First-principles data

Al2In3P4As (space group Imm2), (1 0 0) facet, 8.1 Å film / AM05 / calculated E_g^dir: 1.663 eV
Cd2MgS2Se (space group Imm2), (1 0 0) facet, 10.4 Å film / HISS / calculated E_g^dir: 3.282 eV